Q: What does r²SCAN+D4 give for MoOF3 (space group I4mm)?
A: The calculated minimum direct band gap is 2.15 eV.

Q: What does GGA-PBE give for ScCo3 (space group Pm-3m)?
A: The average volume per atom is 12.9 A^3/atom.

Task: estimate the HSE06+D3 result for Ag3HgAsO4 (space group P1).
Answer: formation energy from the elements -0.62 eV per atom

Q: What does r²SCAN give for Hf2BeB3 (space group P63/mmc)?
A: The calculated band gap is 0.00 eV.